DFT-PBEsol gives ThCoAu intermetallic [No. 194] (remark: doubtful: the cell and its end members may not have kept one structure) a formation energy referenced to the P6/mmm phases of ThAu2 and ThCo2 of 185.8 meV/atom.